First-principles data

We ran DFT-r2SCAN on InSrGe$_4$N$_7$ (#159) (no spin) and found that its atomic volume is 12.7 Å3/atom. We ran DFT-r2SCAN on Bi$_2$Hf$_2$N (#164) and found that its theoretical density is 11.95 g/cm^3, its energy of cohesion is 5.24 eV per atom and its Fermi-level density of states is 0.40 per eV per atom. When AlTi$_3$GeSi$_4$ (#141) is calculated with DFT-r2SCAN, the calculated band gap is 0.00 eV. We ran DFT-HSE06 on Zn(NH2)2 (I-42d) and found that its calculated band gap is 3.81 eV. We ran a calculation of effective masses (r2SCAN on HSE06's structure, without spin-orbit coupling) on SnGe$_2$O$_6$ (#136) and found that its energy separation between the CBM and the opposite-spin conduction band edge is 0.00 eV, its energy of the next band above the CBM at the same k-point, relative to the CBM is 3.05 eV, its smallest separation ΔE$_{min}$ to the next band for near-edge hole states is 0.39 eV, its effective hole mass m$_h$* along the direction of smallest mass is 1.33 mₑ, its hole effective mass in the heaviest direction is 1.97 mₑ and its abs(E$_v$↑ − E$_v$↓) is 0.00 eV. When the B19 IrW (001) surface is calculated with RPBE, the RPBE molecular adsorption energy of H$_2$O is -0.13 eV. We ran DFT-r2SCAN on Zn$_8$Mg$_{30}$Li$_2$O$_{39}$ (#65) and found that its calculated hydrostatic band-gap deformation potential (∂E$_g$/∂ ln V) is 2.26 eV and its pressure derivative of the band gap is -14.0 meV per GPa. We ran DFT-HSE06 on BeMgTe$_2$ (#122) and found that its p-type Fermi surface complexity factor calculated with the HSE06 hybrid functional is 1.0, its m$_h$* in the lightest direction (HSE06) is 0.56 mₑ, its largest eigenvalue of the HSE06 hole effective mass tensor is 0.65 mₑ, its HSE06 minimum direct VB1–VB2 splitting near the VBM is 0.02 eV, its assured hole Fermi surface complexity factor (HSE06) is 1.0 and its assured hole density-of-states effective mass (HSE06) is 0.63 mₑ. When MnVTi$_6$C$_8$ (#10) is calculated with DFT-r2SCAN, the theoretical density is 5.19 g/cm^3, the energy of cohesion is 6.83 eV per atom and the Fermi-level density of states is 0.205 per eV per atom. When Hf4AsN4Te (Pmma) is calculated with DFT-r2SCAN, the theoretical density is 10.29 g/cm^3, the energy of cohesion is 6.56 eV per atom and the Fermi-level density of states is 0.12 per eV per atom. When Ti$_2$Zr$_2$N$_3$ (#12) is calculated with a learned potential, on a structure that the potential relaxed and DFT didn't, the equilibrium volume V$_0$ from ML force field relaxation only (no DFT relaxation) is 12.15 Å3/atom, the formation energy from a machine-learning potential on its own relaxed structure without DFT relaxation is -1.681 eV per atom and the MLIP energy above competing phases (MLIP-relaxed structure, no DFT relaxation) is -17 meV per atom. When ZrMgCl$_6$ (#163) is calculated with DFT-HSE06, the calculated smallest direct band-gap energy E$_g$,dir is 4.99 eV. When GaInTi$_6$ (#225) is calculated with DFT-r2SCAN (remark: the magnetic order is undecided), the net magnetic moment μ is 0.00 μ_B/atom. When Be$_{11}$CaSe$_{12}$ (#162) is calculated with r2SCANh, the calculated smallest direct band-gap energy E$_g$,dir is 1.24 eV, the theoretical density is 4.61 g/cm^3 and the E$_{compound}$ − E$_{competing}$ phases is 588 meV per atom. When the HfBaNaSbO$_6$ (102) surface (#129) is calculated with DFT-r2SCAN, the γ$_{surf}$ is 1.48 J/m2. We ran DFT-r2SCAN on the BeAgNaSiS$_4$ (101) surface (#7) and found that its γ$_{surf}$ is 0.41 J/m2.